{"compound": "Fe₄Co", "space_group": "No. 12", "method": "DFT-LDA", "remark": "doubtful", "density of states within about 0.2 eV of the Fermi level [states/eV per atom]": 1.593}
{"compound": "In2NP", "space_group": "P3m1", "system": "(11-20) surface, 7.6 Å film", "method": "GGA-PBEsol", "surface energy [J/m²]": 0.47}
{"compound": "BaSrCuWO₆", "space_group": "No. 82", "method": "SevenNet-0 (machine-learned potential)", "bulk modulus [GPa]": 112}
{"compound": "Ga₂NAs", "space_group": "No. 156", "system": "P-on-As substitution (PAs) (site 1 of 2), on 1 of 8 sublattice sites", "method": "GGA-PBE", "lattice constant a [Å]": 3.640, "lattice constant c [Å]": 11.99, "mean distance from the doped site to its 4 nearest neighbours [Å]": 2.312, "change in volume per atom [%]": -1.008}
{"compound": "ordered W₀.₅Mo₀.₅Se₂", "space_group": "No. 187", "system": "neutral Se-on-W antisite defect (SeW), 24-atom supercell, referenced to the pure elements", "method": "optB86b-vdW", "remark": "doubtful: it includes the strain energy of another functional's geometry", "defect formation energy [eV]": 4.91}
{"compound": "ZrSnS₄", "space_group": "No. 10", "system": "nanosheet, thickness 1 layer", "method": "PBE+D3(BJ)", "cleavage energy [J/m²]": 0.35}
{"compound": "ZnTe", "space_group": "No. 181", "system": "(10-10)-oriented surface, 9.9 Å thick layer", "measured": "bulk ZnTe (F-43m): band gap 2.26 eV (298 K)", "method": "GGA-PBEsol", "calculated smallest direct gap [eV]": 0.914}
{"compound": "AlTaO4", "space_group": "C2/m", "system": "(100) surface, 5.8 Å film", "method": "HSE06@PBE", "ionization potential [eV]": 8.93}
{"compound": "CoFe", "space_group": "Cmmm", "system": "(010) surface, 6.0 Å film", "method": "DFT-LDA", "density of states within about 0.2 eV of the Fermi level [states/eV per atom]": 0.907, "spin polarisation near the Fermi level [%]": -56.40, "largest spin moment on one atom [μB]": 2.891}
{"compound": "NbMn", "space_group": "No. 65", "method": "GGA-PBE", "net moment [μB per atom]": 0.27}
{"compound": "CdZnO2", "space_group": "R3m", "system": "(11-20) surface, 6.9 Å film", "method": "GGA-PBE", "ionization potential [eV]": 5.74}
{"compound": "ordered CsAuBr₁.₅Cl₁.₅", "space_group": "No. 42", "system": "(110)-oriented surface, 16.1 Å thick layer", "method": "GGA-PBE", "remark": "doubtful: the k-mesh, or the interpolation on it, may be too coarse", "mean distance to the nearest neighbour [Å]": 2.667, "shortest distance between two atoms [Å]": 2.329}
{"compound": "Bi2O2Se", "space_group": "I4/mmm", "method": "HSE06@PBE", "calculated band gap [eV]": 1.11}
{"compound": "MgZnO2", "space_group": "P3m1", "system": "Cu substituting for Mg, 1 in 9", "measured": "Mg0.5Zn0.5O (alloy): band gap 4.5 eV (film)", "method": "r2SCAN0", "remark": "doubtful", "calculated widest gap near the Fermi level [eV]": 4.439}
{"compound": "ordered Hf₀.₅Zr₀.₂₅Ti₀.₂₅O₂", "space_group": "No. 111", "method": "GGA-PBE", "remark": "doubtful", "mean distance from Zr to its 4 nearest neighbours [Å]": 2.119}
{"compound": "SnO₂", "space_group": "No. 154", "system": "(0001)-oriented surface, 8.5 Å thick layer", "measured": "bulk SnO2 (P42/mnm): band gap 3.6 eV (bulk)", "method": "PBE+D3", "calculated band gap [eV]": 1.78}
{"compound": "perovskite Ti₃AlC", "system": "neutral C vacancy (VC), 35 atoms/cell", "method": "DFT-LDA", "density of states within about 0.4 eV of the Fermi level [states/eV per atom]": 0.763}
{"compound": "PbSnSe₂", "space_group": "No. 166", "system": "(11-20)-oriented surface, 17.3 Å thick layer", "method": "r²SCAN", "surface energy [J/m²]": 0.25}
{"compound": "SnS₂", "space_group": "No. 141", "system": "In-on-Sn substitution (InSn), on 1 of 8 sublattice sites", "measured": "undoped SnS2 (P-3m1): band gap 2.2 eV (298 K, direct)", "method": "r2SCAN+rVV10", "calculated widest gap near the Fermi level [eV]": 1.198, "calculated gap between filled and empty levels [eV]": 0.000}
{"compound": "Hf₃S₅Se", "space_group": "No. 156", "system": "neutral Se vacancy (VSe), 36-atom supercell, referenced to the pure elements", "method": "r2SCAN+D3(BJ)", "defect formation energy [eV]": 4.07}
{"compound": "AuInSe2", "system": "neutral Au vacancy in a sheet, 36-atom cell, from the pure elements", "method": "GGA-PBEsol", "remark": "doubtful: it includes the strain energy of another functional's geometry", "defect formation energy [eV]": -1.02}
{"compound": "rock-salt HfN", "system": "(001)-oriented surface, 6.8 Å thick layer", "method": "GGA-PBE", "surface energy [J/m²]": 1.41}
{"compound": "Au₂Ni₃Sn₂", "space_group": "No. 12", "method": "MACE-MPA-0 (machine-learned potential)", "energy of formation [eV per atom]": -0.02}
{"compound": "SiO₂", "space_group": "No. 141", "system": "(100)-oriented surface, 5.3 Å thick layer", "measured": "SiO2 (phase not stated): mean surface energy 0.287 J/m² (surface free energy in vacuo)", "method": "GGA-PBEsol", "remark": "doubtful: it includes the strain energy of another functional's geometry", "surface energy [J/m²]": 1.33}